According to SevenNet-l3i5 (machine-learned potential), the (010) facet of intermetallic MnFe6Al5 (Cmmm) (18.0 Å thick layer) has a surface energy of 1.5 J/m². According to rVV10, neutral Va_O in BaP2O4H4 (Ccce) (44-atom simulation cell, with respect to the elemental phases) (remark: doubtful: the cell isn't fully relaxed) has a formation energy of 4.3 eV. At the HISS level, an ultrathin sheet of VSn3SSe7 (Pm) (2 monolayers) shows a theoretical band gap of 0.3 eV. According to PET-OMAD-S (machine-learned potential), intermetallic Pt2PdIn4 (R-3m) has a lowest optical phonon at the zone centre (negative if imaginary) of 61.97 cm⁻¹. According to DFT (PBEsol), Na4SeS3 (P3m1) (remark: doubtful) has a mean electronic relative permittivity of 4.772 and a long-wavelength refractive index (mean over directions) of 2.184. At the HSE06 hybrid DFT level, Al_Mg in MgGa2Se2Te2 (P1) (substitution level 1/5) (remark: doubtful: it includes the strain energy of another functional's geometry) shows a substitution energy of 2.2 eV. According to SCAN+rVV10, Hf4Te3SeH4I4 (R3m) (remark: doubtful: it includes the strain energy of another functional's geometry) has an energy of mixing from HfTeHI and HfSeHI in the R3m structure of 2.323 meV/atom. At the r2SCAN meta-GGA level, the (001) facet of BaLa2SnO6 (barium lanthanum tin oxide) (P21/c) (4.4 Å thick layer) shows an ionization potential of 3.5 eV. At the r2SCAN meta-GGA level, the (11-20) facet of HfTe (hafnium telluride) (P-6m2) (11.1 Å thick layer) shows a density of states within about 0.2 eV of the Fermi level of 0.357 states/eV per atom. According to r2SCAN meta-GGA, neutral Va_Sc (site 1 of 3) in Sc3ZrO6 (scandium zirconium oxide) (P21/m) (simulation box of 40 atoms) has a mean outward shift of the defect site's first shell of neighbours of 0.196 Å and a largest shift of a host atom of 0.258 Å. At the r2SCAN meta-GGA level, Ga_Mg in MgZnS2 (magnesium zinc sulfide) (P-4m2) (substitution level 1/8) shows a lattice constant a of 3.903 Å, a lattice constant c of 5.573 Å, a mean distance from the doped site to its 4 nearest neighbours of 2.490 Å and a change in volume per atom of 0.609 %. At the HISS level, the (100) facet of intermetallic Fe4Ni5 (I4/mmm) (7.5 Å thick layer) shows a density of states within about 0.2 eV of the Fermi level of 0.190 states/eV per atom, a spin polarisation near the Fermi level of 39.32 % and a largest spin moment on one atom of 3.341 μB. According to r2SCAN+SOC, As substituting for Si (site 5 of 8) in GeSi4C2 (Cm) (1 in 24) has a density of states within about 0.4 eV of the Fermi level of 0.171 states/eV per atom. At the HSEsol level, ScAlTa2O8 (scandium aluminum tantalum oxide) (Cmmm) shows a theoretical smallest direct gap of 3.922 eV and a hole mass (harmonic mean over directions) of 1.834 m_e. At the r2SCAN meta-GGA level, Ge_Co in B2 CoGa (substitution level 1/16) (remark: doubtful: the cells may be in different spin or electronic states, so their differences needn't come from the stated change) shows a change in volume per atom of 4.263 %. According to r2SCAN meta-GGA, a neutral F vacancy in InGaF6 (P-31c) (48-atom cell) has a mean outward shift of the defect site's first shell of neighbours of 0.031 Å and a largest shift of a host atom of 0.194 Å. According to HSE06 hybrid DFT, the (110) facet of Zr6C3O2 (C2/m) (14.1 Å thick layer) has a theoretical band gap of 0.0 eV. At the HSE06 hybrid DFT level, the (0001) facet of Y2Pt6P (yttrium platinum phosphide) (R-3m) (11.3 Å thick layer) shows a theoretical band gap of 0.0 eV. At the HSE06 hybrid DFT level, neutral Hf_Te (next to 1 Hf and 2 Zr) in a sheet of HfZrS2Te2 (simulation box of 36 atoms) shows a theoretical widest gap near the Fermi level of 0.351 eV and a theoretical gap between filled and empty levels of 0.235 eV. According to r2SCAN+D3(BJ), Sn3S4Se2 (P3m1) has a theoretical widest gap near the Fermi level of 1.193 eV and a theoretical gap between filled and empty levels of 1.193 eV. According to HSE06 hybrid DFT, the (111) surface of Mg8SiSn3 (Pm-3m) (11.5 Å film) has an electron affinity of 2.9 eV. According to HLE16, In2AlGaSe4 (indium aluminum gallium selenide) (P1) has a hole mass (harmonic mean over directions) of 0.436 m_e. At the HSE06 hybrid DFT level, In2Ga2AsSb3 (Pm) shows a theoretical gap between filled and empty levels of 0.000 eV. According to r2SCAN meta-GGA, the (110) facet of CuGaOS (P21/c) (8.9 Å thick layer) has a surface energy of 0.4 J/m².